* Rh (Fm-3m, no. 225), (111) cleavage through a layer of interstitial B, Γ_B = 4.0 nm⁻² (1 per 4 primitive 2D cells), cell charge q = 0, cleaved between atomic planes spaced by 2.19 Å: r²SCAN (remark: r2SCAN probably overstates the clean faces' magnetism) decohesion energy without relaxation at a separation of 2.2 Å beyond the equilibrium interplanar spacing 4.303 J m-2, decohesion energy for complete rigid separation 4.623 J m-2
* SiC (P63mc, no. 186), (0001) cleavage through a layer of interstitial H, polytype 4H, 6.1 H per nm² (1 per 2 primitive 2D cells), no net charge, cleavage between atomic planes spaced 1.89 Å, one face Si-terminated, the other C-terminated: r²SCAN (remark: may depend on the slab's thickness) decohesion energy for complete rigid separation 3.278 J m-2